When a surface Ru atom (bonded to 6 Al and 4 Ru, and to Cl and Mo of the adsorbate; 0.3 Å above the adsorbate-free surface's top heavy atom) beside reacted MoO2Cl2 (split into Cl2MoO (on Al and Ru) and O (on Al and Ru)) on bare RuAl(110) (coverage 1.00 per nm²) is calculated with RPBE ΔSCF on r2SCAN+rVV10 geometries (remark: its lab check passed, but had no case like this; other products may be lower), the Ru 3d5/2 CLS relative to the substrate component is 0.47 eV.